{"compound": "tetragonal Bi2Mg", "space_group": "I4122, No. 98", "method": "HLE17", "directional harmonic mean hole mass ⟨1/mh*⟩⁻¹ [m0]": 0.174}
{"compound": "trigonal CsH6InRu", "space_group": "P312, No. 149", "method": "mTASK", "remark": "doubtful", "directional harmonic mean hole mass ⟨1/mh*⟩⁻¹ [m0]": 2.579}
{"compound": "monoclinic AsMg2P3Sn2", "space_group": "C2, No. 5", "method": "r²SCAN", "directional harmonic mean hole mass ⟨1/mh*⟩⁻¹ [m0]": 0.290}
{"compound": "rhombohedral Cd3SeTe3Zn", "space_group": "R3m, No. 160", "method": "r²SCAN", "directional harmonic mean hole mass ⟨1/mh*⟩⁻¹ [m0]": 0.237}
{"compound": "rhombohedral BaI6Pb2", "space_group": "R-3m, No. 166", "method": "TASK", "directional harmonic mean hole mass ⟨1/mh*⟩⁻¹ [m0]": 2.083}
{"compound": "YScAl2N4", "space_group": "P4mm", "method": "r²SCAN", "directional harmonic mean hole mass ⟨1/mh*⟩⁻¹ [m0]": 0.388}
{"compound": "tetragonal AsCa2Cs2P", "space_group": "P4mm, No. 99", "method": "r²SCAN", "remark": "doubtful: two programs disagree under PBEsol", "directional harmonic mean hole mass ⟨1/mh*⟩⁻¹ [m0]": 1.204}
{"compound": "Sr4PbSe5", "space_group": "I4/m", "method": "r²SCAN", "directional harmonic mean hole mass ⟨1/mh*⟩⁻¹ [m0]": 0.408}